HSE06 hybrid DFT gives a thin film exposing the (100) face of LaPdSb2 (approximately 9 Å thick, with Bi on the outermost Sb sites) a work function of 3.74 eV.